Computed values

HSEsol predicts that ordered V2Te0.75Se0.25 in I4mm (remark: doubtful: it includes the strain energy of another functional's geometry) has an energy of mixing ΔE_mix (reference states: V2Se and V2Te, both in space group P4/nmm) of 2.157 meV per atom.
rev-vdW-DF2 gives Te2Se in R3m ((0001) in-plane biaxial strain of +1.2%) (remark: without LO-TO splitting) an ω_max(Γ) of 188 cm⁻¹.
PET-MAD-S 1.6 (machine-learned potential) gives Al2GaB2N5 in R3m a lowest zone-center optical phonon frequency (negative if imaginary) of 120.4 cm⁻¹.
DFT (PBEsol) predicts that Al2RhMo5 in P-4m2 has a C33 of 421.9 GPa, a C44 of 83.72 GPa, a Poisson's ratio from the Hill-averaged bulk and shear moduli of 0.308, an isotropic aggregate VP of 6.456 km s⁻¹, a polycrystalline transverse sound velocity of 3.401 km s⁻¹ and a Debye temperature from elastic constants of 461.5 K.
hybrid DFT (HSE06) gives AlCuCoTi in Pmmm a calculated band-gap energy of 0.00 eV.
RS-DDH predicts that Ag3RbTe2 in P-3m1 has a calculated band-gap energy of 2.79 eV.
hybrid DFT (HSE06) gives NiAgNbTa in P4mm (remark: doubtful: it includes the strain energy of another functional's geometry) an E_form of 0.11 eV atom⁻¹.
DFT (r2SCAN) predicts that SnAg2Ca in P4/mmm has a ρ of 7.007 g/cm^3, a nearest-neighbor distance averaged over all atoms of 3.114 Å, an a-axis lattice constant of 4.595 Å, a unit cell dimension c of 4.204 Å and a mean distance between the silver site and the 8 closest atoms of 3.114 Å.